Computed values

With transition-state theory on rev-vdW-DF2//r²SCAN+rVV10, we obtain for the reaction [C5H6O2]H* + Ru(EtCp)2 → [C5H6O2]Ru(EtCp)* + EtCpH (Ru(EtCp)2 = bis(ethylcyclopentadienyl)ruthenium) at a full inhibitor layer of acetylacetone (enol) (bound by Hacac → C5H7O2* + ½ H2; 2.5 per nm²) on Ru(0001) (clean surface) (1.57 nm² cell, gas at 10 Pa) (remark: not checked against measurements; with estimated vibrations) a log10 of the rate constant from the adsorbed state in s⁻¹ at 250 °C of -10.7.
With RPBE on rescaled rev-vdW-DF2 geometries, we obtain for Zn in place of one Si atom in the top plane of the Si-terminated hexagonal MoSi2(10-11) surface (remark: the same calculation in rev-vdW-DF2 missed its lab check on pure metals) a ΔE_sub (Zn from Zn(s), Si to Si(s)) of 0.70 eV and an energy change on moving the impurity to this site from an equivalent site 4.5 Å below the surface of -0.26 eV.